[LAK on r²SCAN geometries] low-density amorphous InGaZnO₄ (5.53 g/cm³), O atom (bonded to 1 In, 2 Ga and 1 Zn; 2.70 Å from the defect) at interstitial H (charge +1; as a hydroxyl; nearest metals Zn at 2.3 Å, Ga at 2.4 Å, Zn at 2.8 Å, Zn at 2.9 Å and Zn at 3.1 Å) (remark: such values missed their lab check; a learned potential made the glass): ¹⁷O quadrupole coupling C_Q (eQV_zz/h) = -3.68 MHz